Computed values

1. C18H15BrO3 (space group P21): r2SCAN+rVV10 ΔHf -0.13 eV/atom
2. Co2VZn (space group P4/mmm): DFT-r2SCAN (ρλ)_max (worst transport axis) 15.7 ×10⁻¹⁶ Ω m²
3. F7Ti2Tl (space group Cmmm): r2SCAN+U maximum spin moment within an atomic sphere 0.73 μ_B
4. O6RbTlV2 (space group C2/c): DFT-r2SCAN average Bader charge of Rb 0.89 e, average Bader charge of Tl 0.86 e, average Bader charge of V 2.25 e, average Bader charge of O -1.04 e
5. Ba8CaO24Sr3W4 (space group P-1): DFT-r2SCAN density of states effective mass for electrons 1.2 m_e, effective density of states for electrons at T = 300 K 3.3e+19 cm⁻³, energy separation between the two lowest conduction bands 0.01 eV, hole effective mass mp* 6.5 m_e, hole density-of-states effective mass 7.8 m_e, effective valence band density of states (300 K) 5.5e+20 cm⁻³
6. Cl3O2Rb7 (space group I4/mmm): r2SCAN+rVV10 Rb 4p electron count per atom (filled states) 6.0, mean energy of the filled rubidium 4p states measured from the valence band edge -11.87 eV, O 2p electron count per atom (filled states) 5.4, mean energy of the filled oxygen 2p states measured from the valence band edge -0.64 eV, Cl 3p electron count per atom (filled states) 5.8, mean energy of the filled chlorine 3p states measured from the valence band edge -4.46 eV
7. Sr2PdIn2 (space group C2/m): DFT-r2SCAN Vzz at the Pd nucleus -5.57 ×10²¹ V/m², palladium electric field gradient (EFG) asymmetry parameter 0.63, magnitude of the Pd quadrupole coupling constant 89.0 MHz, position of the highest-frequency peak in the palladium NQR spectrum 25.0 MHz
8. CaC2-type C2Lu: DFT-r2SCAN cell volume per atom 12.7 Å³/atom
9. Ba2IrLaO6 (space group Fm-3m): DFT-r2SCAN saturation magnetization 0.15 T, spin polarisation at the Fermi level -100 %
10. F3Sb (space group Ama2): r2SCAN+rVV10 average Bader charge of Sb 2.28 e, average Bader charge of F -0.76 e
11. Bi4S7Sr (space group Cm): DFT-HSE06 calculated direct band gap 1.81 eV, calculated band gap with SOC 1.03 eV, calculated min. direct gap (incl. SOC) 1.23 eV
12. O8P2RhSr (space group C2/m): DFT-HSE06 calculated band gap Eg 1.58 eV